Compound & Symmetry & Case & Method & Remark & Lowest q = 0 optical phonon frequency ν_opt (minus sign if imaginary) [cm⁻¹] \\
\hline
HfTi3WC5 & R3m & - & PET-OMat-S (machine-learned potential) & - & 74.22 \\
AuCuSc₃ & P2/m & - & DFT (PBEsol) & - & 40.49 \\
Hf5Fe4Cu & P4/mmm & - & PET-OMat-S (machine-learned potential) & - & 40.58 \\
CrPd₃Rh₅ & Imm2 & - & SevenNet-l3i5 (machine-learned potential) & - & 82.81 \\
Hf₂SZr & Cmcm & - & DFT (PBEsol) & - & 72.70 \\
As₂Ba₃Cr₂O₅Sc₂ & I4/mmm & - & PET-OMat-S (machine-learned potential) & - & 51.51 \\
Cd₃Hg₂S₄Se & I4̄m2 & - & MACE-MPA-0 (machine-learned potential) & - & 26.89 \\
Au₆InO₈ & Fm3̄m & - & MACE-MPA-0 (machine-learned potential) & - & 57.17 \\
C₂₈H₃₀O₂S₂ & P1̄ & under 4 GPa & r2SCAN+D3(BJ) & - & 54.93 \\
Sr5Ag & P4/mmm & - & DFT (PBEsol) & - & 35.69 \\
O₁₅SrV₁₀ & Cmce & +3% [010] uniaxial strain & GAM & doubtful & -27.83 \\
CrH₆LiTl₂ & P3̄m1 & - & DFT (PBEsol) & - & 30.25 \\
RbHf2Cl6 & P-31m & - & PET-OMat-S (machine-learned potential) & - & -81.66 \\
BiHKTl & P3m1 & - & DFT (PBEsol) & - & 82.26 \\
Y2AuZn3 & P4mm & - & DFT (r2SCAN) & - & 64.27 \\
Al₂O₇Ti₂ & C2/c & - & rigid-ion Morse (force field) & - & 90.73 \\